1. KSi2P3 (001) (space group C2/c), top layer P, then K, from the bulk band edges: r2SCAN electron affinity χ 3.3 eV
2. Cu2ScO4 (211) (space group I41/a), top layer O, then Cu, from the bulk band edges: r2SCAN electron affinity χ 5.4 eV
3. AgGaGeSe4 (space group I-4), (110) surface, ending in Se over Ge, from the bulk band edges: HSE06 electron affinity χ 4.1 eV
4. Sr2Ti2As2OF2 (space group I4/mmm), (101) surface, ending in As over Ti, from the bulk band edges: r2SCAN electron affinity χ 4.4 eV